We ran r2SCAN meta-GGA on an O vacancy close to the o-Hf0.5Zr0.5O2(100)/a-Al2O3 heterointerface (a-Al2O3 side, 1.0 Å from interface 2, local coordination 2 Al + 1 Zr) (remark: one site in one model; shallow levels aren't counted; a lower structure may be missing) and found that its favoured charge state with the Fermi level at the valence band edge of orthorhombic Hf0.5Zr0.5O2 is 2 e and its lowest-formation-energy charge state at the CBM of orthorhombic Hf0.5Zr0.5O2 is 0.00 e.